BCTSe [Ama2] by r²SCAN+rVV10 → ρ 5.56 g/cc, formation energy ΔE<sub>cp</sub> relative to the most competing phases 4 meV per atom, cohesive energy of the solid 3.97 eV per atom [experiment: density = 5.501 g/cm³ (orthorhombic, X-ray density)]
NbZn<sub>2</sub>Ga [P4/mmm] by DFT-r2SCAN → ρ 8.14 g/cc, formation energy ΔE<sub>cp</sub> relative to the most competing phases -24 meV per atom, cohesive energy of the solid 3.37 eV per atom, electronic density of states at the Fermi level N(E<sub>F</sub>) 0.20 per eV per atom
NaBi<sub>3</sub>S<sub>4</sub> [C2/m] by r²SCAN+rVV10 → ρ 6.65 g/cc, formation energy ΔE<sub>cp</sub> relative to the most competing phases 157 meV per atom, cohesive energy of the solid 3.11 eV per atom, electronic density of states at the Fermi level N(E<sub>F</sub>) 0.37 per eV per atom
Pd4Ag3H3 [R-3m] by r²SCAN+rVV10 → ρ 10.69 g/cc, formation energy ΔE<sub>cp</sub> relative to the most competing phases 27 meV per atom, cohesive energy of the solid 3.50 eV per atom, electronic density of states at the Fermi level N(E<sub>F</sub>) 0.25 per eV per atom
SnSiTe<sub>2</sub> [Cm] by r²SCAN+rVV10 → ρ 5.87 g/cc, formation energy ΔE<sub>cp</sub> relative to the most competing phases 193 meV per atom, cohesive energy of the solid 3.32 eV per atom
1T-iridium ditelluride by vdW-DF-cx → ρ 10.32 g/cc, formation energy ΔE<sub>cp</sub> relative to the most competing phases 27 meV per atom, electronic density of states at the Fermi level N(E<sub>F</sub>) 0.58 per eV per atom [experiment: density = 10.3 g/cm³ (X-ray density)]
CaPr<sub>3</sub>Ni<sub>4</sub> [P-6m2] by DFT-r2SCAN → ρ 5.73 g/cc, formation energy ΔE<sub>cp</sub> relative to the most competing phases 0 meV per atom, electronic density of states at the Fermi level N(E<sub>F</sub>) 0.72 per eV per atom
Hf<sub>2</sub>Nb<sub>2</sub>C<sub>3</sub> [C2/m] by DFT-r2SCAN → ρ 10.23 g/cc, formation energy ΔE<sub>cp</sub> relative to the most competing phases 20 meV per atom, cohesive energy of the solid 7.77 eV per atom, electronic density of states at the Fermi level N(E<sub>F</sub>) 0.30 per eV per atom